Calculated properties

| formula | system | theory | remark | result |
|---|---|---|---|---|
| thermal MoSi2 ALD on the Si termination of hexagonal MoSi2(10-11) with MoOCl4 in the first half-cycle and SiH3CH3 in the second | doses: 10 Pa for 2 s then 100 Pa for 10 s, with 5 s purges | a mean-field microkinetic model on r²SCAN+rVV10//rev-vdW-DF2 (worse than guessing on published processes) | this model missed its lab check; some by-products' volatility is assumed; saturation is unsure, as dense layers rebuild the surface; no growth of MoSi2, with solid C favoured; that may be false, as this functional puts deposition too far uphill | net growth per cycle (GPC) of Mo at 100 °C 0.00 atoms/nm²; net growth per cycle (GPC) of Si at 100 °C 0.00 atoms/nm² |
| thermal ALD of Mo on Mo(110) from MoO2I2, then H2O | doses: 10 Pa for 2 s then 100 Pa for 10 s, with 5 s purges | a mean-field microkinetic model on RPBE//rev-vdW-DF2 (worse than guessing on published processes) | this model missed its lab check; saturation is unsure, as dense layers rebuild the surface; no growth of Mo, with solid Mo4O11 favoured; that may be false, as this functional puts deposition too far uphill | net growth per cycle (GPC) of Mo at 200 °C 0.00 atoms/nm² |